{"formula": "Y3Sc4N7", "sg": "C2/m, No. 12", "case": "C2/m ordered phase, 52% dissimilar pairs", "xc": "LAK", "remark": "doubtful: it includes the strain energy of another functional's geometry", "total energy with respect to the C2/m configuration with 48% unlike-atom pairs [meV per atom]": 9.003}